First-principles data

## fingerite (Cu$_{11}$V$_6$O$_{26}$)
Boltzmann equation in r2SCAN+U results
remark: without scattering by spins
ratio of the best direction's lattice thermal conductivity to the worst's at 300 K by the Boltzmann equation in r2SCAN+U: 1.70
lattice thermal conductivity in its worst direction at 300 K by the Boltzmann equation in r2SCAN+U: 1.45 W/(m K)
mean lattice thermal conductivity in r2SCAN+U at 300 K: 1.97 W/(m K)

## La$_2$Ni$_3$Ga [P6$_3$/mmc]
r2SCAN, with independent particles results
film's extinction coefficient k at 193 nm: 1.40
film's refractive index n at 193 nm: 1.26
thickness for an optical density of 3 at 193 nm: 79 nm

## In4SnS8 [R3m]
perturbation theory (r2SCAN) results
electronic permittivity, as AMSET was given it: 6.5

## CaGa$_2$GeN$_4$(101) surface [I$\bar{4}$2m]
r²SCAN results
surface energy: 1.7 J/m²

## BeSiSbP [Cc], (110) surface
r²SCAN results
surface energy: 0.9 J/m²

## Sr2PrSbO6 [P21/c], (11-2) surface
r²SCAN results
surface energy: 1.1 J/m²

## CdBe$_4$Te$_5$ [I$\bar{4}$], temperature: 900, bands: hse06, carriers: electrons, doping: 19
derived from AMSET without the carriers' screening of phonons (r2SCAN's bands fitted to HSE06's, with spin-orbit coupling), and from the phonons' Boltzmann equation (r2SCAN+rVV10) results
peak figure of merit with electrons at 900 K for the lattice scaled from 300 K: 0.549

## ZrMoGe [Pnma], (101) surface
r²SCAN results
surface energy: 2.1 J/m²